First-principles data

Pt3YGe in P4mm, #99
functional: HSE06
volume: 18.6 Å³ per atom

Al2Ni4TiSc in P4/mmm, #123
functional: BLYP
formation energy: -0.66 eV per atom

AlPd2 in I4/mmm, #139
functional: MACE-MPA-0 (machine-learned potential)
volume: 14.8 Å³ per atom

Co2ZrSr in P4/mmm, #123
functional: HSE12s
magnetic moment: 0.57 μB per atom

Sc2RuCo in P4/mmm
functional: SevenNet-0 (machine-learned potential)
bulk modulus: 151 GPa

Mo2BaK2O8 in R-3m, #166, uniaxial [1-100] strain of +2%, laterally clamped
functional: PBEsol
energy relative to the unstrained cell: 1.026 meV/atom
uniaxial stress, positive in tension: 0.954 GPa

AuCd-type PtMo, ε_biax = -1.6% in the (010) plane
functional: SevenNet-l3i5 (machine-learned potential)
remark: without LO-TO splitting
highest zone-center phonon: 200 cm⁻¹

CuPdBa2 in Amm2, #38
functional: r2SCAN
remark: without LO-TO splitting
highest zone-center phonon: 130 cm⁻¹

In4AgSb in C2/m, #12
functional: r2SCAN
density of states within about 0.2 eV of the Fermi level: 0.433 states/eV per atom

ordered InP0.6As0.4 in R3m, #160
functional: r2SCAN
remark: doubtful
lattice thermal conductivity along the c axis at 300 K: 25.30 W/(m K)

Pd5Ru in P-62m, #189, uniaxial [11-20] strain of +3%, laterally clamped
functional: r2SCAN
remark: without LO-TO splitting
highest zone-center phonon: 206 cm⁻¹

Ca4H5F3 in P-43m, #215
functional: PBEsol
volume: 13.1 Å³ per atom

AlInLa in P63/mmc, #194
functional: optPBE-vdW
bulk modulus: 57 GPa

SrCr2C2 in I4/mmm
functional: PBEsol
calculated band gap: 0.00 eV

Ga2BP3 in I-4m2, #119
functional: LDA
electron effective mass: 0.32 electron masses

ZrHf2SiO8 in I-42m, #121
functional: HSE06
calculated band gap: 5.92 eV

WAgGa2 in P4/mmm
functional: SCAN
volume: 15.4 Å³ per atom

HgCd2STe2 in Imm2, #44
functional: r2SCAN
lattice constant a: 4.506 Å
lattice constant b: 4.508 Å
lattice constant c: 18.82 Å
density: 6.190 g/cm³
mean distance to the nearest neighbour: 2.711 Å

ordered Ga1.5Al0.5AsBi in Cmm2, #35
functional: PBEsol
remark: without LO-TO splitting
highest zone-center phonon: 318 cm⁻¹

EuSi2 (europium disilicide) in P6/mmm, #191
functional: M06-SX
remark: not the ground state
magnetic moment: 2.33 μB per atom

Lu2B in Fm-3m, #225
functional: r2SCAN
formation energy: -0.08 eV per atom

ordered Hg0.5Zn0.5Te in Pmc21, #26
functional: r2SCAN
remark: without LO-TO splitting
highest zone-center phonon: 176 cm⁻¹

Bi2HfBaO8 in C2/m, #12
functional: HISS
calculated band gap: 2.77 eV

Fe3Si in Fm-3m, -1.2% uniaxial strain along [110]
functional: HSE06
magnetic moment: 2.04 μB per atom
expt.: unstrained Fe3Si (D0_3, Fm-3m): saturation moment per atom 1.15 μB (polycrystal, 300 K, MPMS magnetometry)

SrCa3Te4 in Cmmm
functional: PBEsol
highest zone-centre vibration of the computed cell: 209.4 cm⁻¹

NaGeCl3 in R3c, #161, ε_biax = +2.25% in the (0001) plane
functional: GAM
calculated smallest direct gap: 3.904 eV

Sn4AuNi in P4/mmm, #123
functional: r2SCAN
lattice constant a: 4.516 Å
lattice constant c: 6.668 Å
density: 8.918 g/cm³
mean distance to the nearest neighbour: 2.762 Å
mean distance from Au to its 8 nearest neighbours: 2.878 Å

ordered Si0.5Ge0.1Sn0.4 in I-4m2, #119, at p = 8 GPa
functional: PBEsol+D3(BJ)
volume: 23.1 Å³ per atom

KYS2 in R-3m, +2% biaxial strain in the (11-20) plane
functional: r2SCAN
remark: without LO-TO splitting
highest zone-center phonon: 268 cm⁻¹

Ba4ClF7 in Pm
functional: r2SCAN
formation energy: -3.94 eV per atom

Ge5C in P-6m2, #187
functional: GFN1-xTB (tight binding)
remark: without LO-TO splitting
highest zone-center phonon: 505 cm⁻¹

MgPb3S2Se2 in R3m, #160
functional: r2SCAN
remark: without LO-TO splitting
highest zone-center phonon: 266 cm⁻¹